First-principles data

## Mo(110) with one threefold-site O atom per two top-layer Mo atoms (2×1 periodicity), C atom (in CH3AlCl; bonded to 3 H and Al) of reacted AlMe2Cl (split into CH3AlCl (on Mo and O) and CH3 (on Mo)), surface coverage 0.89 nm⁻²
r2SCAN ΔSCF on r2SCAN+rVV10 geometries results
remark: not checked against measurements; other products may be lower; the hole is probably overscreened in this small cell
ΔE_B(C 1s) relative to C bound to 3 H and Al in gaseous Me2AlCl, after adding the work function Φ of the adsorbate-free surface: -0.78 eV
final-state (screening) part of the C 1s shift (relative to C bonded to 3 H and Al in gaseous AlMe2Cl, after adding the adsorbate-free surface's work function): -1.43 eV

## amorphous Al2O3 with 7.2 OH per nm², C atom (bonded to 3 H and C) of intact adsorbed Si(nPr)Cl3, coverage 0.90 per nm²
PBEsol ΔSCF on r2SCAN+rVV10 geometries results
remark: not checked against measurements; one small patch, and a learned potential made the glass; the surface is metastable, as it has a lower form; at best metastable, as a reacted form is lower; a bond of the surface opens
core-level C 1s binding-energy shift (relative to C bonded to 3 H and C in gaseous Si(nPr)Cl3): -1.06 eV

## α-cristobalite SiO2(101) surface with 4.9 single silanol groups per nm², C atom (in C12H15HfO; bonded to H, 2 C and Hf; one of 8 alike) of the adsorbed product of the step O-Hf(MeCp)2(OMe)* + H2O + H2O → O-Hf(MeCp)2(OH)* + MeOH + H2O (earlier: Hf(MeCp)2Me(OMe) binds at O-H and loses Me as CH4), surface coverage 0.61 nm⁻²
PBEsol ΔSCF on r2SCAN+rVV10 geometries results
remark: not checked against measurements; the product may have lower forms
core-level C 1s binding-energy shift (relative to C bonded to H, 2 C and Hf in gaseous Hf(MeCp)2Me(OMe), 1.42, 1.42 and 2.50 Å from its heavy neighbours): 0.43 eV

## hydroxylated m-HfO2(-111) with terminal and bridging OH coverages of 2.3 and 2.3 nm⁻², C atom (bonded to 2 H and 2 C) of intact adsorbed EtCOOH, surface coverage 0.76 nm⁻²
PBEsol ΔSCF on r2SCAN+rVV10 geometries results
remark: not checked against measurements; at best metastable, as a reacted form is lower
core-level C 1s binding-energy shift (relative to C bonded to 2 H and 2 C in gaseous EtCOOH): -0.69 eV

## F-covered Si(100)-p(2×1) with all dimers doubly occupied (one F per dimer Si), C atom (in C5H13AlO; bonded to 3 H and C; one of 2 alike) of reacted AlMe2(OiPr) (turned into C5H13AlFO (with F from the slab, on Si)), surface coverage 0.85 nm⁻²
r2SCAN ΔSCF on r2SCAN+rVV10 geometries results
remark: not checked against measurements; other products may be lower
C 1s BE shift from gas-phase Al(CH3)2(OiPr) (reference atom: C bonded to 3 H and C): 0.50 eV
initial-state part of the C 1s shift (relative to C bonded to 3 H and C in gaseous AlMe2(OiPr)): 1.83 eV
final-state (screening) part of the C 1s shift (relative to C bonded to 3 H and C in gaseous AlMe2(OiPr)): -1.33 eV

## bare TiN(100) surface, C atom (bonded to 2 H, C and Si) of intact adsorbed Si(nPr)Cl3, surface coverage 0.86 nm⁻²
PBEsol ΔSCF on r2SCAN+rVV10 geometries results
remark: not checked against measurements; at best metastable, as a reacted form is lower; a bond of the surface opens; the hole is probably overscreened in this small cell
core-level C 1s binding-energy shift (relative to C bonded to 2 H, C and Si in gaseous Si(nPr)Cl3, after adding the adsorbate-free surface's work function): -2.76 eV

## a-InGaZnO4 functionalized with OH at 6.9 groups/nm², C atom (bonded to 2 C and N) of intact adsorbed aniline, surface coverage 0.86 nm⁻²
r2SCAN ΔSCF on r2SCAN+rVV10 geometries results
remark: not checked against measurements; one small patch, and a learned potential made the glass; the surface is metastable, as it has a lower form
C 1s binding energy minus that of C attached to N and 2 C in gas-phase C₆H₅NH₂: -0.28 eV
initial-state part of the C 1s shift (relative to C bonded to N and 2 C in gaseous aniline): 0.88 eV
final-state (screening) part of the C 1s shift (relative to C bonded to N and 2 C in gaseous aniline): -1.16 eV

## clean W(110) surface, C atom (in C8H8O2Ru; bonded to O and Ru, and to 3 W of the surface; one of 2 alike) of reacted tricarbonyl(1,3-cyclohexadiene)ruthenium (split into C8H8O2Ru (on W) and CO (on W)), surface coverage 0.88 nm⁻²
r2SCAN ΔSCF on r2SCAN+rVV10 geometries results
remark: not checked against measurements; other products may be lower
core-level C 1s binding-energy shift (relative to C bonded to O and Ru in gaseous Ru(chd)(CO)3, after adding the adsorbate-free surface's work function): -3.58 eV
initial-state part of the C 1s shift (relative to C bonded to O and Ru in gaseous Ru(chd)(CO)3, after adding the adsorbate-free surface's work function): -0.17 eV
final-state (screening) part of the C 1s shift (relative to C bonded to O and Ru in gaseous Ru(chd)(CO)3, after adding the adsorbate-free surface's work function): -3.41 eV